F⁻ + AlBr⁺ ion-pair channel of gas-phase AlFBr under electron impact
functional: B2GP-PLYP-D3(BJ)//ωB97X-D3(BJ)
remark: not checked against measurements
thermochemical reaction threshold ΔE(0 K): 10.25 eV